Computed values

Compound, Case, Method, Remark, log10 of the uptake rate ratio of Cu(111) to SiOCH at 250 °C, log10 of the uptake rate ratio of Cu(111) to SiOCH at 350 °C
"bare Cu(111) versus methylated amorphous SiO2 (a model of SiOCH), with 2.8 Si-CH3 and 1.4 OH per nm²", "initial uptake of bis(ethylcyclopentadienyl)ruthenium after the inhibitor butylphosphonic acid (100 Pa; a layer with a one-molecule gap in each cell wherever it stays, which leaves SiOCH with none), p_precursor = 10 Pa", transition-state theory on optB88-vdW//r²SCAN+rVV10 (no better than guessing on published processes), "r2SCAN+rVV10 missed its lab check on sticking probabilities; first steps on ideal surfaces, not a film's selectivity; one patch of a glass that a learned potential made; the slab may have a lower form; this approach missed its lab check on selectivity; uptake on Cu(111) is rough; uptake on SiOCH may be too high", -9.5, -8.6